gas-phase reaction GeCl4 + NH3 → GeCl3(NH2) + HCl
functional: ωB97M(2)//PBE0-D3(BJ)
remark: not checked against measurements; the barrier from the reactants' complex may be much higher
enthalpy of activation, ΔH‡, at T = 298 K for a single step, with separated reactants as the zero of enthalpy: 70.9 kJ/mol

gas-phase reaction CoCp(CO)2 + Si(OH)(NH2)3 → Co(OSi(NH2)3)(CO)2 + CpH, second reactant: a molecular model of a silanol on nitride; surface modeled: silicon nitride
functional: PW6B95-D3(BJ)//ωB97X-D3(BJ)
remark: not checked against measurements; another of the model's groups binds in the highest saddle, which may lie too low; part of the path wasn't followed, so the barrier may be higher
enthalpic barrier at 298 K from infinitely separated reactants along the singlet reaction path: 119.4 kJ/mol

the gas-phase reaction Mg(vinyl)2 → MgH(vinyl) + C2H2
functional: ωB97M-V//PBE0-D3(BJ)
remark: not checked against measurements
one-step enthalpic barrier at 298 K: 189.4 kJ/mol
one-step activation free energy at 298 K and 1 bar: 193 kJ/mol
one-step activation free energy at 500 K and 1 bar: 195 kJ/mol
one-step activation free energy at 700 K and 1 bar: 196 kJ/mol

gas-phase protolysis Pt(MeCp)(CH3)3 + HCOOH → Pt(HCOO)(CH3)3 + MeCpH, MeCpH: 1-methylcyclopentadiene
functional: PW6B95-D3(BJ)//ωB97X-D3(BJ)
remark: the same calculation in ωB97M-V missed its lab check on activation energies
enthalpic barrier at 298 K from infinitely separated reactants along the singlet reaction path: 74.7 kJ/mol

gas-phase reaction Sc(Me-amd)3 → Sc(CH3NC(CH2)NCH3)(Me-amd) + HMe-amd, HMe-amd: N,N'-dimethylacetamidine, Me-amd: N,N'-dimethylacetamidinate
functional: ωB97M(2)//PBE0-D3(BJ)
remark: the same calculation in ωB97M-V missed its lab check on main-group barriers; the saddle lies below the separated products
enthalpy barrier at 298 K for one step: 172.9 kJ/mol

gas-phase reaction In(OMe)3 + NH3 → In(NH2)(OMe)2 + MeOH
functional: ωB97M(2)//PBE0-D3(BJ)
remark: not checked against measurements; the saddle lies below the separated products; the reactants first form a complex; the barrier from the reactants' complex may be much higher
enthalpy of activation, ΔH‡, at T = 298 K for a single step, with separated reactants as the zero of enthalpy: -40.8 kJ/mol

gas-phase reaction Zr(MeCp)2Me(OMe) + NH3 → Zr(MeCp)2Me(NH2) + MeOH
functional: ωB97M(2)//ωB97M-V
remark: not checked against measurements; the saddle lies below the separated products; the barrier from the reactants' complex may be much higher
enthalpy of activation, ΔH‡, at T = 298 K for a single step, with separated reactants as the zero of enthalpy: 64.1 kJ/mol

gas-phase oxidative addition RhCp + HI → RhHCpI
functional: PW6B95-D3(BJ)//ωB97X-D3(BJ)
remark: the same calculation in ωB97M-V missed its lab check on activation energies
298 K activation enthalpy for the triplet channel measured from the separated-reactant asymptote: -65.3 kJ/mol

the gas-phase abstraction Pt(CH3)2(cod) + CH3 → Pt(cyclo[CH2CH2CHCHCH2CHCHCH])(CH3)2 + CH4, cod: 1,5-cyclooctadiene
functional: PW6B95-D3(BJ)//ωB97X-D3(BJ)
remark: the same calculation in ωB97M-V missed its lab check on activation energies
enthalpy of the doublet transition state relative to the separated reactants at 298 K: 22.2 kJ/mol

gas-phase reaction SiH3OCH(CH3)2 → CH3C(CH3)O + SiH4
functional: RPBE//PBE0-D3(BJ)
remark: the same calculation in ωB97M-V missed its lab check on main-group barriers
enthalpy barrier at 298 K for one step: 249.7 kJ/mol

the gas-phase reaction SiH(NMe2)3 → SiH2(NMe2)2 + MeN=CH2
functional: CCSD(T)//PBE0-D3(BJ)
remark: not checked against measurements
one-step enthalpic barrier at 298 K: 311.9 kJ/mol

the gas-phase oxidative addition Ru(CH2CHCHCH2)(CO)2 + NH3 → RuH(CH2CHCHCH2)(NH2)(CO)2
functional: CCSD(T)//ωB97X-D3(BJ)
remark: the same calculation in ωB97M-V missed its lab check on activation energies; part of the path wasn't followed, so the barrier may be higher; its basis overbinds saddles with such heavy atoms, so the barrier is probably too low
enthalpic barrier at 298 K from infinitely separated reactants along the singlet reaction path: 81.8 kJ/mol

gas-phase reaction Ru(C2H5)Cp(CO) + Si(CH3)(OSiH3)3 → Ru(Si(OSiH3)3)(C2H5)(CH3)Cp(CO), second reactant: a molecular model of a methyl; surface modeled: a low-k organosilicate
functional: PBE0-D3(BJ)//ωB97X-D3(BJ)
remark: not checked against measurements; another of the model's groups binds in the highest saddle, which may lie too low; part of the path wasn't followed, so the barrier may be higher
enthalpic barrier at 298 K from infinitely separated reactants along the singlet reaction path: 63.3 kJ/mol

gas-phase abstraction pathway from SiHCl3 + CF3 to SiCl3 + CHF3
functional: r2SCAN-D4//ωB97X-D3(BJ)
remark: the same calculation in ωB97M-V missed its lab check on activation energies
enthalpy of the doublet transition state relative to the separated reactants at 298 K: 5.7 kJ/mol

gas-phase reaction Co(iPr-amd)2 → Co(iPr-amd)(CH3) + CH3CH(CH3)NC(CH3)NCHCH3, iPr-amd: N,N'-diisopropylacetamidinate
functional: r2SCAN-D4//PBE0-D3(BJ)
remark: the same calculation in ωB97M-V missed its lab check on main-group barriers; the saddle lies below the separated products
enthalpy barrier at 298 K for one step: 188.7 kJ/mol

gas-phase reaction Te(OEt)2 → TeH(OEt) + MeCHO
functional: r2SCAN-D4//PBE0-D3(BJ)
remark: not checked against measurements
one-step enthalpic barrier at 298 K: 165.1 kJ/mol

gas-phase silylation Ru(CH3)Cp(CO)2 + Si2H6 → Ru(SiH3)Cp(CO)2 + SiH3CH3
functional: PW6B95-D3(BJ)//ωB97X-D3(BJ)
remark: not checked against measurements; part of the path wasn't followed, so the barrier may be higher
enthalpic barrier at 298 K from infinitely separated reactants along the singlet reaction path: 134.1 kJ/mol

gas-phase reaction WCl4 + NH3 → WCl3(NH2) + HCl
functional: ωB97M-V//PBE0-D3(BJ)
remark: not checked against measurements; the barrier from the reactants' complex may be much higher
enthalpy of activation, ΔH‡, at T = 298 K for a single step, with separated reactants as the zero of enthalpy: 43.3 kJ/mol
apparent Gibbs free energy barrier of the single step at 298 K and 1 bar, relative to infinitely separated reactants: 83 kJ/mol
apparent Gibbs free energy barrier of the single step at 500 K and 1 bar, relative to infinitely separated reactants: 110 kJ/mol
apparent Gibbs free energy barrier of the single step at 700 K and 1 bar, relative to infinitely separated reactants: 135 kJ/mol

gas-phase reaction GeH3(vinyl) → GeH4 + C2H2
functional: PBE0-D3(BJ)
remark: not checked against measurements
one-step enthalpic barrier at 298 K: 373.8 kJ/mol
molar entropy of activation for one step at 298 K and 1 bar: 11 J/(mol K)

gas-phase reaction Co(MeCp)(C2H4)2 + NH3 → Co(NH2)(C2H4)2 + MeCpH
functional: PBE0-D3(BJ)
remark: not checked against measurements; the products need a change of spin; the barrier from the reactants' complex may be much higher
enthalpy of activation, ΔH‡, at T = 298 K for a single step, with separated reactants as the zero of enthalpy: 164.9 kJ/mol
activation entropy at 298 K and 1 bar for a single step, relative to separated reactants: -122 J/(mol K)

the gas-phase reaction InH2Me → InH + CH4
functional: ωB97M-V//PBE0-D3(BJ)
remark: not checked against measurements
one-step enthalpic barrier at 298 K: 245.4 kJ/mol
one-step activation free energy at 298 K and 1 bar: 245 kJ/mol
one-step activation free energy at 500 K and 1 bar: 244 kJ/mol
one-step activation free energy at 700 K and 1 bar: 243 kJ/mol

gas-phase reaction SiMe3(NiPr2) → SiMe3(NHiPr) + propene
functional: PBE0-D3(BJ)
remark: not checked against measurements
one-step enthalpic barrier at 298 K: 273.6 kJ/mol
molar entropy of activation for one step at 298 K and 1 bar: -4 J/(mol K)

gas-phase reaction PdCp(allyl) + NH3 → Pd(allyl)(NH2) + CpH
functional: r2SCAN-D4//PBE0-D3(BJ)
remark: not checked against measurements; the saddle lies below the separated products; the barrier from the reactants' complex may be much higher
enthalpy of activation, ΔH‡, at T = 298 K for a single step, with separated reactants as the zero of enthalpy: 64.1 kJ/mol

gas-phase reaction Ti(NEt2)4 + H2 → TiH(NEt2)3 + HNEt2
functional: ωB97M(2)//PBE0-D3(BJ)
remark: not checked against measurements
enthalpy of activation, ΔH‡, at T = 298 K for a single step, with separated reactants as the zero of enthalpy: 114.0 kJ/mol